DFT results

cubic aluminum (Al) (Fm-3m, cubic), Si_Al + H_i defect complex, supercell of 108 sites, pair distance 3.29 Å, 3 shared host neighbours, H with 6 neighbouring Al | r2SCAN | V_rel(pair) − ΣV_rel(isolated defects) -1.6 Å3 | largest shift in position of any host atom 0.04 Å | q_Bader(Si) -1.65 e | d_min(Si-Al) 2.78 Å | distance of the silicon atom from its nominal lattice position 0.04 Å | q_Bader(H) -1.42 e
cubic copper (Cu) (Fm-3m, cubic), Mg_Cu + O_i defect complex, separated by 4.07 Å, 1 host atom adjacent to both, 6 Cu around O, 108-site supercell | r2SCAN | V_rel(pair) − ΣV_rel(isolated defects) 0.4 Å3 | largest shift in position of any host atom 0.21 Å | q_Bader(Mg) 1.53 e | d_min(Mg-Cu) 2.51 Å | distance of the magnesium atom from its nominal lattice position 0.03 Å | q_Bader(O) -1.14 e